A Ga atom (with a share of the trapped electrons; neighbours O at 1.88, 1.89 and 1.90 Å; nearest metal Ga at 2.60 Å; 1.56 Å from the defect) at an O vacancy (charge 0; the missing O was bonded to 2 Ga and 1 Zn; nearest metals Ga at 1.6 Å, Ga at 1.6 Å, Zn at 2.0 Å, Zn at 3.8 Å and In at 3.8 Å) in amorphous InGaZnO4 was studied in r2SCAN ΔSCF (remark: not checked against measurements; a learned potential made the glass), where its Ga 2p binding energy relative to the average for gallium in the defect-free film equals 0.09 eV.